DFT results

We ran ωB97M-V//r²SCAN+rVV10 on the ligand transfer F* + TiCl4 → Cl* + TiFCl3, which hands Cl to a top Al atom (originally bonded to 3 O and 3 F; already with 1 Cl in place of as many F) on fluorinated α-Al2O3 (0001) surface with an F coverage of 15.3 nm⁻² (lateral cell area of 1.37 nm²) (remark: r2SCAN+rVV10 missed its lab check on barriers; a higher saddle may lie on the way; a surface atom is also pulled from its site) and found that its forward activation barrier starting from the adsorbed reactant is 2.14 eV, its relative energy of the transition state, with the separated reactants as zero is 1.74 eV and its energy barrier of the back reaction from the adsorbed products is 0.20 eV.

When Hf(NEtMe)4 adsorbed on Si(100)-(2×1), with one F on each dimer atom (molecularly adsorbed at 0.42 per nm²) is calculated with ωB97M-V//r²SCAN+rVV10 (remark: not checked against measurements; partly dissociated, with a bond stretched by over 18%; at best metastable, as a reacted form is lower in r2SCAN+rVV10), the binding energy to the surface (negative if bound) is -1.39 eV.

When the reaction O-Si(SiCl3)Cl(OH)* + H2O → O-Si(SiCl3)(OH)2* + HCl (co-reactant's ligand exchange; following O-H* + Si2Cl6 → O-Si(SiCl3)Cl2* + HCl and then O-Si(SiCl3)Cl2* + H2O → O-Si(SiCl3)Cl(OH)* + HCl; the grafted Si is bonded to one O of the surface; SiCl3 = trichlorosilyl) on α-cristobalite SiO2(101) at a hydroxyl coverage of 4.9 nm⁻² (one OH per silanol Si) (periodic cell with a 1.63 nm² cross section) is calculated with r²SCAN+rVV10, the calculated band gap of the thin slab after the reaction step (surface states included, any gas-phase product removed) is 5.90 eV.

When HCOOH(a) → COOH(a) + H(a) on Ru(10-15) precovered with 1.2 2,4-dimethylpentadienyl/nm² (1.69 nm² cell, dmpd: 2,4-dimethylpentadienyl) is calculated with r²SCAN+rVV10//rev-vdW-DF2 (remark: the same calculation in rev-vdW-DF2 missed its lab check on clean surfaces' barriers; any barrier to entering the layer is left out), the apparent activation barrier, referenced to the gas-phase reactant is -1.02 eV.

We ran PBEsol ΔSCF on r²SCAN geometries on the N_i-Zr_Hf complex in baddeleyite-type HfO2 (charge +3, atom: Zr with 6 O at 1.99 to 2.31 Å and 1 N at 2.36 Å, part of the defect) (remark: such values missed their lab check, which had only other elements) and found that its Zr 3d XPS chemical shift vs. Zr on the Hf site (q = 0) is 0.22 eV.

We ran optB88-vdW//rev-vdW-DF2 on on Mo(321), the step BH2OC(CH3)(CHC(CH3)(O))(a) → acac(a) + BH2(a) (acac: acetylacetonate) (remark: the same calculation in rev-vdW-DF2 missed its lab check; a lower, chelated state may have been missed) and found that its activation energy (Ea) relative to the adsorbed reactant state is 0.43 eV.

When the H_i-Al_Ti complex in anatase (TiO2) (charge +1, spin 1/2, about Cs symmetry, nucleus: Ti with 6 O at 1.87 to 2.35 Å, 2.35 Å from the atom with the most spin) is calculated with r²SCAN on HSE06 geometries (remark: a lower, rearranged state exists), the ⁴⁷Ti quadrupolar coupling constant is 33.5 MHz and the net unpaired spin inside the atomic Voronoi polyhedron is -0.009 electrons.

When a surface O atom (bonded to H and Zn, and to Si of the adsorbate; donating an H bond to O; 0.7 Å above the adsorbate-free surface's top heavy atom) beside intact adsorbed SiH2Cl2 on hydroxylated wurtzite ZnO(0001) surface with 5.6 OH per nm² in bridge sites (0.92 nm⁻² coverage) is calculated with r²SCAN on r²SCAN+rVV10 geometries (remark: the slab has an unscreened polarization field; at best metastable, as a reacted form is lower; a bond of the surface opens), the Bader atomic charge q(O) in the electronic ground state is -1.48 e and the net Bader charge of the core-ionized oxygen atom, core-hole charge included is -0.90 e.

We ran DD-RSH-CAM on W_Zr in tetragonal ZrSiO4 (I4_1/amd, #141) and found that its highest stable charge state is 2 e.

We ran r²SCAN+rVV10//rev-vdW-DF2 on CHC adsorbed on Ni-terminated δ-Ni2Si(100) (axes b < a < c) precovered with 15.3 Si per nm² (1.05 nm² cell) (remark: the same calculation in rev-vdW-DF2 missed its lab check on clean surfaces) and found that its formation energy relative to CH4(g) and H2(g) is 3.22 eV and its E_ads − E_ads(clean surface), positive if weaker is -0.26 eV.

We ran rev-vdW-DF2 on the band of the rock of CH3 bonded to Si (mixed with the antisymmetric Si-C stretch of CH3 bonded to Si; Si-C stretch of CH3 bonded to Si; the 3rd highest in wavenumber of 3 such; 2 modes per cell) at the reacting site after the step O-H* + SiMe3(NMe2) → O-SiMe3* + HNMe2 on 4H-SiC(0001), with one OH on each top Si atom (1.0 nm² cell) (remark: not checked against measurements; an idealized termination; the product may have lower forms) and found that its infrared band strength per cell for out-of-plane polarisation is 0.0 km/mol.

When GaAs (F-43m) with F on 6.25% of the As sites (1.4×10²¹ cm⁻³) (host at its undoped r2SCAN lattice constants, regularly spaced neutral dopants with local mm2 symmetry, without spin-orbit effects) is calculated with HSE06 on r²SCAN geometries (remark: not checked against measurements; the host is distorted throughout the cell), the valence band edge shift due to doping (lowest split component) is -0.299 eV, the weight of the lowest split VBM level in the spectral function is 48 %, the energy of the second-lowest VBM-derived level in the doped crystal relative to the undoped VBM is 0.033 eV and the VBM spectral weight (second split component from the bottom) is 28 %.

We ran PBEsol on HSE06 geometries on K on Al's site in wurtzite AlN (P63mc) (charge +1, spin 3/2, about C3v symmetry, nucleus: Al with 4 N at 1.88 to 1.90 Å, 3.25 Å from the atom with the most spin, mean of 3 alike) (remark: a state with opposed spins is lower; the ground state is unsure) and found that its aluminum-27 nuclear quadrupole coupling eQV_zz/h is 1.77 MHz and its net unpaired spin inside the atomic Voronoi polyhedron is 0.000 electrons.

When an N vacancy near the interface of Si3N4 on GaN(1-100) (1.3 Å into the amorphous Si3N4 from interface 2, at a site bonded to 3 Si, Fermi level at the VBM of GaN, against N2 molecules) is calculated with HISS (remark: one site in one model; not checked against measurements), the ΔEf, charge state 0 is 3.80 eV.

We ran PBEsol on HSE06 geometries on Mn_Zr in m-ZrO2 (charge -2, spin 5/2, about C1 symmetry, nucleus: Zr with 7 O at 1.97 to 2.33 Å, 3.85 Å from the atom with the most spin) and found that its net unpaired spin inside the atomic Voronoi polyhedron is 0.018 electrons.

We ran RPBE on Br migration by the interstitial mechanism in Co (Fm-3m) (ferromagnetic, on the way Br takes a site of Co and pushes that atom out, at the highest saddle for diffusion in three dimensions, Br next to 12 Co, host Co displaced off the lattice sites) (remark: rough, from a coarse k-mesh) and found that its defect relaxation volume is 28.1 Å3.

When a Zn atom (bonded to 3 O; to 4 O without the defect; 1.61 Å from the defect) at an O vacancy (charge 0; the missing O was bonded to 4 Zn; nearest metals Zn at 1.6 Å, Zn at 1.7 Å, Zn at 1.7 Å, Zn at 2.0 Å and Zn at 3.1 Å) in a-GaZnO (Ga:Zn = 1:5) is calculated with LAK on r²SCAN geometries (remark: such values missed their lab check; a learned potential made the glass), the ⁶⁷Zn quadrupolar coupling constant C_Q is 28.8 MHz.

We ran optB86b-vdW on r²SCAN geometries on Re on Al's site in TiAl3 (I4/mmm) (the lowest of the inequivalent sites, rich limits set by the pure elements or spontaneous vacancies, ignoring other compounds) (remark: not checked against measurements) and found that its Re impurity formation energy in the Ti-rich limit, referenced to bulk Re is 0.43 eV and its Re impurity formation energy in the Al-rich limit, referenced to bulk Re is 0.97 eV.

We ran optB86b-vdW on r²SCAN geometries on interstitial palladium (Pd_i) diffusion in cubic NbC (Fm-3m, #225) (remark: not checked against measurements) and found that its barrier to long-range 3D migration is 2.76 eV, its solution energy at the highest saddle point, relative to bulk Pd is 9.69 eV, its relative energy of the true interstitial configuration, referenced to the most stable configuration with the atom on a host site is 0.86 eV and its activation energy for migration as a true interstitial, with no stop on a host atom's site is 1.90 eV.

We ran RPBE//rev-vdW-DF2 on the reaction TiCpCl3* → TiCl3* + (Cp)* on Si-terminated C54-TiSi2(111) precovered with 8.8 Si per nm² (simulation cell of 1.36 nm² in the surface plane) (remark: it binds differently on the clean surface) and found that its transition-state energy relative to that on the clean surface, both referenced to the gas phase is 0.32 eV.

We ran ωB97M-V//ωB97X-D3(BJ) on the gas-phase dissociation TeMePh⁻ (in loosely held pieces) → TeMe + Ph⁻ (remark: not checked against measurements; the ion is at best metastable) and found that its reaction energy for dissociation at 0 K is 1.51 eV.

When the band of the symmetric N-H stretch of weakly hydrogen-bonded NH2 bonded to Si (3 modes per cell) at the reacting site before the step N-H* + Ru(EtCp)(dmpd) → N-Ru(EtCp)* + Hdmpd (dmpd = 2,4-dimethylpentadienyl) on β-Si3N4(0001) with 6.0 NH2/nm² and 6.0 NH/nm² (lateral cell size 1.5 nm²) is calculated with rev-vdW-DF2 (remark: such values missed their lab check in r2SCAN+rVV10), the intensity-weighted harmonic frequency ΣI_iω_i/ΣI_i is 3391 1/cm.

We ran r2SCAN meta-GGA on a single Cl atom inserted into amorphous Ta4N (single cell, most stable site, neighbours Ta 2.47, 2.54, 2.64, 2.64, 2.70 Å, no ZPE) (remark: not checked against measurements; a most stable site has a host atom moved to another place, and a lower one may have been missed; a learned potential made the glass) and found that its solution energy E_sol at the lowest-energy site (per atom, referenced to Cl2 gas) is -0.38 eV.

We ran RPBE//rev-vdW-DF2 on atomic H adsorbed on Ir(111) precovered with 7.8 Cl per nm² (1.03 nm² cell) (remark: the same calculation in rev-vdW-DF2 missed its lab check on clean surfaces; the search may have missed a lower arrangement of the layer) and found that its H2(g)-referenced formation energy is -0.02 eV and its E_ads − E_ads(clean surface), positive if weaker is 0.36 eV.

When an O atom (bonded to 3 In and 1 Ga; 3.88 Å from the defect) at an O vacancy with one H 4.3 Å away (charge -1; as H on metal; the missing O was bonded to 2 In and 1 Ga; the metals nearest to the vacant site are In at 1.8 Å, In at 2.0 Å, In at 2.2 Å, In at 2.3 Å and In at 3.8 Å) in a-InGaO (In:Ga = 2:1) is calculated with r2SCAN meta-GGA (remark: such values missed their lab check; a learned potential made the glass; it may ionize in a larger cell; metals trap two of the electrons, and in HSE06 such forms are almost never as stable as charge +1), the ¹⁷O quadrupole coupling constant (C_Q) is 2.10 MHz and the EFG asymmetry parameter η is 0.80.

We ran optB88-vdW//rev-vdW-DF2 on the surface reaction Al(CH3CH(CH2)CH3)F2(ads) → AlF2(ads) + CH3CH(CH2)CH3(ads) on the Al termination of NiAl(100) (remark: the same calculation in rev-vdW-DF2 missed its lab check) and found that its activation energy (Ea) relative to the adsorbed reactant state is 0.77 eV and its apparent activation barrier, referenced to the gas-phase reactant is -1.98 eV.

We ran ωB97M-V/SMD//B3LYP-D4 on the aqueous cleavage of the Si-N bond of Si(OH)3-N(CH3)SiH3 (a cluster model of SiCN) by HF2⁻ (3 further explicit waters, etchant at 1 mol/L, associative path) (remark: this method missed its lab check; ωB97M-V's Si-N barriers are far below those from measured etch rates) and found that its in vacuo electronic energy contribution to the free energy of activation at 25 °C is -35.6 kJ/mol, its solvation part of ΔG_act (continuum model, T = 25 °C) is 7.5 kJ/mol, its ΔZPE term of the free-energy barrier ΔG‡ at 25 °C is 20.8 kJ/mol, its thermal enthalpy contribution to the Gibbs free energy of activation at 25 °C is -3.8 kJ/mol and its −TΔ‡S (25 °C) is 62.0 kJ/mol.

When the reaction iPr-dad* → CH3CH(CH3)NCHCH* + CH3CH(CH3)N* on Ni/Si-terminated NiSi(010) (axes b < a < c) (iPr-dad: 1,4-diisopropyl-1,4-diazabutadiene) is calculated with harmonic transition-state theory on r²SCAN+rVV10//rev-vdW-DF2 (remark: the same calculation in rev-vdW-DF2 missed its lab check on barriers), the log10 of the rate constant of the forward reaction in s⁻¹ at 200 °C is 6.3, the log10 of the rate constant of the forward reaction in s⁻¹ at 300 °C is 7.5, the log10 of the rate constant of the forward reaction in s⁻¹ at 400 °C is 8.3, the log10 kb (s⁻¹ per site, unit coverages) at 300 °C is -3.8 and the log10 of the reaction probability per gas-surface collision at 300 °C is 0.0.

When antipolar orthorhombic (Pbca) HfO2 with Gd on 12.5% of the cation sites and compensating vacancies on 3.12% of the O sites (clamped to the polar phase's (111) plane at 0% biaxial strain, in its own lowest orientation, one quasi-random Hf28Gd4O62 cell) is calculated with DFT-LDA (remark: not checked against measurements), the relative energy (polar Pca2_1 film = 0) is -3.0 meV per formula unit.

When IrCl(CO)3* → Ir(CO)3* + Cl* on Si-terminated IrSi(011) (b < a < c) with 10.2 H nm⁻² preadsorbed (simulation cell of 1.57 nm² in the surface plane) is calculated with rev-vdW-DF2 (remark: the layer rearranges into a higher form than its reference, and a lower one may exist), the d(Ir–Cl) at the transition state for the bond being cleaved is 3.00 Å, the TS imaginary mode frequency with a frozen slab (absolute value) is 47 1/cm, the q_ads(TS), net Bader charge is -1.41 e and the zero-point energy contribution to the forward activation barrier is 0.01 eV.

We ran PBEsol on rescaled r²SCAN geometries on He_i in hexagonal AlTi2C (P6_3/mmc, #194) (He(g) → He at the minimum-energy site, neighbors: 2 Ti, 3 Al) (remark: not checked against measurements) and found that its energy of solution ΔE_sol (ZPE not included) is 2.39 eV and its solution energy E_sol with r²SCAN ZPE is 2.46 eV.

We ran LAK on r²SCAN geometries on an In atom (bonded to 6 O at 2.13 to 2.29 Å) in a-InZnO (In:Zn = 1:1) (quenched sample no. 5, free of defects) (remark: such values missed their lab check, which had only other elements; a learned potential made the glass; the sign means little, as η is near 1) and found that its QCC C_Q for In-115 is 169 MHz.